Crystal & Symmetry & System & Functional & Surface energy [J/m2] \\
\hline
Sb2S3 & P-1 & (001) surface, ending in S over S and Sb & r²SCAN+rVV10 & 0.16 \\
(112̄0)-oriented ordered CdTe₀.₂Se₀.₈ surface & P3m1, No. 156 & outermost layer Cd₅TeSe₄, subsurface Cd₅TeSe₄ & r²SCAN+rVV10 & 0.39 \\
Er₆CoBr₁₀ (erbium cobalt bromide) & P1̄, No. 2 & (011) slab, outermost layer Br, subsurface Br (out of ErBr), Br, Er (out of ErBr), Er and ErBr & r²SCAN+rVV10 & 0.25 \\
SrPdPt intermetallic & Imma, No. 74 & (101) slab, outermost layer half a layer of Pt, subsurface Sr & DFT-r2SCAN & 1.14 \\
(111)-oriented NbO-type MoN surface & - & outermost layer half a layer of N, subsurface Mo & DFT-r2SCAN & 2.19 \\
(112̄)-oriented La₆P₃SeS₂ surface & C2/m, No. 12 & outermost layer La₆P₃SeS₂, subsurface La₆P₃SeS₂ & r²SCAN+rVV10 & 0.81 \\
YWN₃ (yttrium tungsten nitride) & C2/c, No. 15 & (001) slab, outermost layer N, subsurface 2 N & DFT-r2SCAN & 1.73 \\
TiTa3O6 & R-3 & (10-11) surface, ending in O over O and Ta & r²SCAN+U & 0.99 \\
(001)-oriented Sr₂BN₂I surface & P2₁/m, No. 11 & outermost layer N, subsurface B & DFT-r2SCAN & 0.47 \\
(011)-oriented ScVO₂(SeO₃)₂ surface & P2₁/c, No. 14 & outermost layer half a layer of O, subsurface Se, O, O, half a layer of O and ScO & DFT-r2SCAN & 0.36 \\
(011)-oriented CaCTeO₅ surface & Pbca, No. 61 & outermost layer Ca, subsurface CaTeO & DFT-r2SCAN & 0.59 \\
(100)-oriented InSbS surface & C2/m, No. 12 & outermost layer S, subsurface Sb & r²SCAN+rVV10 & 0.16 \\